Computed values

| Crystal | Space group | System | Functional | Remark | ΔE<sub>f</sub> [eV atom⁻¹] | observed |
|---|---|---|---|---|---|---|
| Ti<sub>2</sub>CoNiSi<sub>2</sub> | P2<sub>1</sub>/m | - | revPBE | doubtful: it includes the strain energy of another functional's geometry | -0.79 | - |
| In5GaSe6 | - | sheet | AM05 | - | -0.53 | - |
| SbGaSe<sub>2</sub>Te | R3m | sheet, 1L | MACE-MPA-0 (machine-learned potential) | doubtful: it includes the strain energy of another functional's geometry | -0.28 | - |
| Mo<sub>8</sub>MnCoPt<sub>2</sub>Ni<sub>4</sub> | I4/mmm | - | PET-OMat-S (machine-learned potential) | - | -0.07 | - |
| PbZrS<sub>3</sub> | Pnma | - | PET-OMAD-S+D3(BJ) (machine-learned potential) | - | -1.28 | - |
| KBiO<sub>3</sub> (potassium bismuthate) | R-3 | - | PBE | - | -1.12 | - |
| NbWSe<sub>4</sub> | Pmmn | sheet, 1L | PBE | doubtful: it includes the strain energy of another functional's geometry | -0.69 | - |
| BiSbSe<sub>3</sub> | - | sheet | LAK | doubtful: it includes the strain energy of another functional's geometry | -0.24 | - |
| SbAsTa<sub>2</sub>O<sub>8</sub> | Pnn2 | - | MACE-MPA-0 (machine-learned potential) | - | -2.36 | - |
| Cs<sub>2</sub>HfF<sub>6</sub> (cesium hexafluorohafnate) | P-3m1 | - | r²SCAN | doubtful: it includes the strain energy of another functional's geometry | -3.71 | - |
| InGa<sub>3</sub>As<sub>2</sub>Sb<sub>2</sub> | Fmm2 | - | PBE | - | -0.20 | - |
| Ru<sub>3</sub>IrO<sub>8</sub> | P2/m | - | PBEsol | - | -1.10 | - |
| Ga<sub>2</sub>SbBi | I-42d | - | PBE | - | -0.07 | - |
| ZrSnS2Se2 | Pm | sheet, 1 layer | r²SCAN+rVV10 | doubtful: it includes the strain energy of another functional's geometry | -0.98 | - |
| BiSbI6 | R3 | - | r²SCAN+rVV10 | doubtful: it includes the strain energy of another functional's geometry | -0.74 | - |
| MgZn<sub>4</sub>SeTe<sub>4</sub> | Imm2 | - | PBE | - | -0.57 | - |
| ordered Ta<sub>0.5</sub>Nb<sub>0.5</sub>N | Pmm2 | - | PBE | doubtful: it includes the strain energy of another functional's geometry | -1.22 | - |
| CsMgCl<sub>3</sub> (cesium magnesium chloride) | R-3m | - | revTPSS | doubtful: it includes the strain energy of another functional's geometry | -2.04 | - |
| In<sub>2</sub>Ga<sub>2</sub>AlAs<sub>4</sub>P | Cm | - | PBEsol | - | -0.28 | - |
| SrIn<sub>2</sub>P<sub>2</sub> | P6<sub>3</sub>/mmc | - | PET-OMAD-S+D3(BJ) (machine-learned potential) | - | -0.62 | - |
| Sc<sub>2</sub>O<sub>3</sub> (scandium oxide) | R3m | - | PBEsol | - | -3.51 | Sc2O3 (C-type, Ia-3): formation enthalpy = -3.951 eV/atom |
| ordered Sn<sub>0.2</sub>Si<sub>0.4</sub>Ge<sub>0.4</sub> | Cm | - | LDA | doubtful: it includes the strain energy of another functional's geometry | 0.08 | - |
| ordered AlAs<sub>0.5</sub>Sb<sub>0.5</sub> | R3m | - | r²SCAN | doubtful: it includes the strain energy of another functional's geometry | -0.40 | - |
| SnSiGe8C2 | Cm | - | PBEsol | - | 0.34 | - |
| fluorite-type PtSn2 | Fm-3m | - | MS2 | doubtful: it includes the strain energy of another functional's geometry | -0.49 | - |
| NaLiTaNbO<sub>6</sub> | R3 | - | revPBE | doubtful: it includes the strain energy of another functional's geometry | -2.52 | - |
| Mn2FeCoPd2Ni10 | I4/mmm | - | PBEsol | - | -0.05 | - |
| In<sub>4</sub>PAs<sub>2</sub>Sb | Pmm2 | - | PBEsol | - | -0.15 | - |
| PbZnS<sub>2</sub> | Cm | - | LDA | doubtful: it includes the strain energy of another functional's geometry | -0.52 | - |
| AlB<sub>3</sub>N<sub>2</sub>P<sub>2</sub> | Cm | - | rSCAN | doubtful: it includes the strain energy of another functional's geometry | -0.54 | - |
| Nb<sub>2</sub>WTaMo | Amm2 | - | SCAN | doubtful: it includes the strain energy of another functional's geometry | -0.10 | - |
| NiRh<sub>3</sub>Cu<sub>2</sub>Al<sub>2</sub> | Fmm2 | - | PBEsol | - | -0.30 | - |